{"compound": "SnVSe₄", "system": "freestanding sheet, -2% in-plane uniaxial strain perpendicular to the shortest lattice vector", "method": "WC", "density of states within about 0.2 eV of the Fermi level [states/eV per atom]": 0.484}
{"compound": "cubic In₃Mg", "space_group": "Pm3̄m", "method": "PBE+SOC", "density of states within about 0.2 eV of the Fermi level [states/eV per atom]": 0.388, "mean Fermi velocity [10⁵ m/s]": 12.84}